Computed values

| formula | symmetry | theory | formation energy [eV per atom] |
|---|---|---|---|
| RbMnZrF7 | Cmcm | r2SCAN+U+rVV10 | -3.6 |
| O5Pd2Y2 | P42/m | DFT-r2SCAN | -2.4 |